wurtzite ZnO (No. 186), F_O-Cu_Zn associate, charge +1, spin 1/2, about Cs symmetry, nucleus: Zn with 4 O at 1.96 to 2.01 Å, 3.15 Å from the atom with the most spin, mean of 2 alike / HSE06 hybrid DFT (remark: the isotropic part lacks core polarization) / isotropic ⁶⁷Zn hyperfine coupling a: 0.73 MHz / axial ⁶⁷Zn hyperfine coupling b (A∥ = a + 2b): 0.61 MHz
InGaZnO4 (No. 10), Zn_Ga-Si_Ga associate, Ga and Zn ordered in rows, charge +1, spin 1/2, about C1 symmetry, nucleus: Zn with 4 O at 1.94 to 1.99 Å, 2.5 Å from the atom with the most spin / PBEsol on HSE06 geometries (remark: the isotropic part lacks core polarization) / isotropic ⁶⁷Zn hyperfine coupling a: -13.2 MHz / axial ⁶⁷Zn hyperfine coupling b (A∥ = a + 2b): 4.72 MHz